{"compound": "orthorhombic Ti₅Ir₆Zn", "space_group": "#71", "system": "(001) slab, 12.3 Å thick film", "method": "DFT-PBEsol", "work function [eV]": 4.66}
{"compound": "tetragonal La₅NS₄", "space_group": "#139", "system": "(110) slab, 8.6 Å thick film", "method": "DFT-HSE06", "work function [eV]": 1.96}
{"compound": "Pd7In", "space_group": "I4/mmm", "system": "(100) surface, 5.9 Å film", "method": "SG4", "work function [eV]": 4.82}
{"compound": "tetragonal CoSn₄", "space_group": "#142", "system": "(001) slab, 17.3 Å thick film", "method": "BEEF-vdW", "work function [eV]": 4.54}
{"compound": "InSn", "space_group": "I41/amd", "system": "(110) surface, 8.6 Å film", "method": "rVV10", "work function [eV]": 4.05}
{"compound": "tetragonal Ta₄NbGe₃", "space_group": "#140", "system": "(010) slab, 10.1 Å thick film", "method": "DFT-PBEsol", "work function [eV]": 4.56}
{"compound": "hexagonal Mg₂Rh", "space_group": "#189", "system": "(10-10) slab, 12.9 Å thick film", "method": "DFT-PBEsol", "work function [eV]": 3.74}
{"compound": "orthorhombic Mg₅Rh₆Bi", "space_group": "#65", "system": "(010) slab, 19.8 Å thick film", "method": "DFT-PBEsol", "work function [eV]": 4.30}
{"compound": "HfTiCu", "space_group": "P4/nmm", "system": "(100) surface, 7.6 Å film", "method": "DFT-PBEsol", "work function [eV]": 3.60}
{"compound": "Rh2ZnIn2", "space_group": "P4/mbm", "system": "(100) surface, 6.5 Å film", "method": "DFT-PBEsol", "work function [eV]": 4.34}
{"compound": "Co3Ni2", "space_group": "R-3m", "system": "(0001) surface, 10.0 Å film", "method": "DFT-PBEsol", "work function [eV]": 5.10}
{"compound": "rhombohedral PtAg₂Cu₄", "space_group": "#160", "system": "(11-20) slab, 4.1 Å thick film", "method": "DFT-PBEsol", "work function [eV]": 4.63}
{"compound": "tetragonal RhCo", "space_group": "#123", "system": "(101) slab, 10.5 Å thick film", "method": "DFT (LDA)", "work function [eV]": 5.36}
{"compound": "tetragonal CaZrIr₂", "space_group": "#123", "system": "(110) slab, 6.8 Å thick film", "method": "DFT-r2SCAN", "work function [eV]": 3.79}
{"compound": "tetragonal ordered W₀.₅Mo₀.₅Ge₂", "space_group": "#123", "system": "(110) slab, 11.7 Å thick film", "method": "HSEsol", "work function [eV]": 4.32}
{"compound": "tetragonal HfZrAg", "space_group": "#123", "system": "(110) slab, 9.0 Å thick film", "method": "DFT-PBEsol", "work function [eV]": 3.82}